{"formula": "CuPt-ordered Ga0.5Al0.5As", "xc": "r2SCAN", "optical dielectric constant calculated with r2SCAN": 9.71}
{"formula": "Ba3WO6", "sg": "Fm-3m", "xc": "r2SCAN", "V/N [Å^3/atom]": 17.3}
{"formula": "Hg2Sb2O7", "sg": "Fd-3m", "xc": "r2SCAN+rVV10", "modulus of rigidity (G) [GPa]": 83, "elastic modulus [GPa]": 215}
{"formula": "Co2CuSnGe", "sg": "P-6m2", "xc": "r2SCAN+rVV10", "V/N [Å^3/atom]": 14.2}